Calculated properties

Within PBEsol ΔSCF on r2SCAN+rVV10 geometries, a surface Ru atom (bonded to 9 Ru, and to C of the adsorbate; 1.1 Å below the adsorbate-free surface's top heavy atom) beside reacted Cr(CO)6 (split into C5CrO5 (on Ru) and CO (on Ru)) on (2×2)-O/Ru(0001) (0.25 ML, hcp hollow) (coverage 0.99 per nm²) (remark: its lab check passed, but had no case like this; other products may be lower) is found to have a core-level Ru 3d5/2 binding energy (from the Fermi level, calibrated to one measured line) of 279.80 eV and a core-level Ru 3d5/2 binding-energy shift (relative to the substrate's own line) of -0.19 eV.
A surface Ru atom (bonded to H, 6 Al and 4 Ru; level with the adsorbate-free surface's top heavy atom) beside reacted (benzene)(1,3-cyclohexadiene)ruthenium (split into C12H13Ru (on Al and Ru) and H (on Ru)) on bare RuAl(110) (coverage 1.00 per nm²) was studied in RPBE ΔSCF on r2SCAN+rVV10 geometries (remark: its lab check passed, but had no case like this; its calibration, in a metal, may not carry over; other products may be lower), where its core-level Ru 3d5/2 binding energy (from the Fermi level, calibrated to one measured line) equals 278.65 eV.